Computed values

tetragonal Li<sub>2</sub>MgTiO<sub>4</sub> [I-4m2, #119], neutral missing O atom (6-fold site), periodic cell with 40 atoms
functional: B3LYP
remark: doubtful: the moment doesn't fit the electron count, so bands are partly filled on this k-mesh
computed largest gap near E<sub>F</sub>: 2.667 eV
computed ε(lowest unoccupied) − ε(highest occupied): 0.000 eV
cell spin magnetic moment: 1.5 μ_B
highest spin moment of any atom: 0.190 μ_B